Calculated properties

crystal & symmetry & case & theory & remark & result \\
\hline
Ba3GeO4 & Pmn2_1 & - & r²SCANh & - & calculated minimum direct energy gap 3.55 eV; calculated band-gap energy (incl. SOC) 3.54 eV; crystal density 5.61 g/cm3; signed distance to the hull of all other phases (positive above) 137 meV/atom \\
CrHf5Sb2 & I4/mcm & - & DFT-r2SCAN & - & ⟨ε_2^inter⟩ (λ = 800–2500 nm) 35.9; spectrally averaged (700–1350 nm) volume-normalised absorption of a small nanosphere in water 5.033 μm² per μm³; spectrally averaged (400–700 nm) volume-normalised absorption of a small nanosphere in water 14.2 μm² per μm³ \\
ScSmSe3 & Pnma & - & DFT-HSE06 & 4f levels left out & calculated VBM–CBM gap 2.22 eV \\
ReIr3 & P63/mmc & (30-31) surface & DFT-r2SCAN & - & surface energy per unit area 3.01 J/m^2 \\